1. RuPoBr6 (P-31m): r2SCAN+rVV10 formation energy per atom -0.40 eV atom⁻¹
2. CaRu2O4 (Pnma): r2SCAN shear modulus G 73 GPa, Young's modulus (Y) 195 GPa
3. P4O10 (phosphorus pentoxide) (I-43m): DD-RSH-CAM computed Eg^dir − Eg (DD-RSH-CAM) 0.17 eV
4. Fe4Os (Fmmm): OFR2 formation energy per atom 0.14 eV atom⁻¹
5. Ni3Fe5AlCr3O15N (Cm): r2SCAN energy above the lowest-energy combination of other phases 27 meV per atom
6. AgAu4Zn4Ga (P4/m): r2SCAN+rVV10 volume 15.6 Å3/atom
7. CsSi (P-43n): r2SCAN volumetric mass density 3.39 g/cm³, energy above the lowest-energy combination of other phases -166 meV per atom, energy of cohesion 2.84 eV atom⁻¹
8. CaBi2SiO6 (P2_1/c): r2SCAN volume 14.4 Å3/atom
9. LuMgTiH7 (Pm): r2SCAN+rVV10 volumetric mass density 4.97 g/cm³, energy above the lowest-energy combination of other phases 60 meV per atom, energy of cohesion 3.25 eV atom⁻¹, N(EF) 0.09 per eV per atom
10. CoCrF7 (I4/m): r2SCAN+U+rVV10 volume 11.9 Å3/atom
11. CaMg2Te3 (Imm2), ISPIN = 1: r2SCAN formation energy per atom -1.18 eV atom⁻¹
12. CuZnCoFeS4 (I-4): r2SCAN+rVV10 volumetric mass density 4.25 g/cm³, energy above the lowest-energy combination of other phases 27 meV per atom, energy of cohesion 4.11 eV atom⁻¹
13. LaGa2P3 (Pc): r2SCAN+rVV10 formation energy per atom -0.89 eV atom⁻¹
14. ScIr3B (Pm-3m), (1 1 0) surface: r2SCAN work function Φ 4.65 eV
15. VAsO3 (Pnma): r2SCAN+U volumetric mass density 5.31 g/cm³, energy above the lowest-energy combination of other phases 106 meV per atom
16. CuBe4O5 (P-4m2): r2SCAN+U volume 7.6 Å3/atom
17. Hf2VAu (R-3m): r2SCAN volumetric mass density 13.24 g/cm³, energy above the lowest-energy combination of other phases 80 meV per atom, energy of cohesion 5.47 eV atom⁻¹, N(EF) 0.66 per eV per atom
18. La3Si3Sb (C2/m): r2SCAN volumetric mass density 5.25 g/cm³, energy above the lowest-energy combination of other phases 72 meV per atom, energy of cohesion 4.96 eV atom⁻¹, N(EF) 0.48 per eV per atom
19. CrSiTeO7 (P21): r2SCAN+rVV10 formation energy per atom -1.90 eV atom⁻¹
20. Ca2Pd2O5 (P21/c): r2SCAN volumetric mass density 5.61 g/cm³, energy above the lowest-energy combination of other phases 13 meV per atom, energy of cohesion 4.76 eV atom⁻¹
21. CuPI5 (P3): HSE06+D3 computed minimum direct band gap 1.36 eV, volumetric mass density 4.87 g/cm³
22. Mn3FeB16 (P2/m): r2SCAN (remark: the magnetic order is undecided) net magnetic moment μ 0.03 μ_B/atom
23. MgGeO3 (magnesium metagermanate) (C2/m): r2SCAN volumetric mass density 4.44 g/cm³, energy above the lowest-energy combination of other phases 8 meV per atom, energy of cohesion 5.17 eV atom⁻¹ [expt.: MgGeO3 (ilmenite, R-3): density 4.97 g/cm³]
24. CoFeVO5 (Pnma): r2SCAN+U formation energy per atom -1.87 eV atom⁻¹
25. Mg4VO5 (I4/mmm): r2SCAN+U incompressibility 171 GPa
26. Ge2Te3 (R-3m): rev-vdW-DF2 volume 27.2 Å3/atom
27. Cu4SnTe4 (P2/m): r2SCAN+rVV10 volumetric mass density 6.64 g/cm³, energy above the lowest-energy combination of other phases 36 meV per atom, energy of cohesion 3.43 eV atom⁻¹, N(EF) 0.31 per eV per atom
28. Pb2BiO6 (P-3): r2SCAN formation energy per atom -0.93 eV atom⁻¹
29. La2PtBiSb (P3m1): r2SCAN+D4 volumetric mass density 8.87 g/cm³, N(EF) 0.008 per eV per atom
30. LiCu5Al6Te12 (C2): HSE06 computed band gap 2.33 eV
31. Ti3OsIr (C2/m): PBEsol volume 14.6 Å3/atom
32. SrCdAlF7 (Pccn): r2SCAN volumetric mass density 4.78 g/cm³, energy above the lowest-energy combination of other phases 8 meV per atom, energy of cohesion 4.84 eV atom⁻¹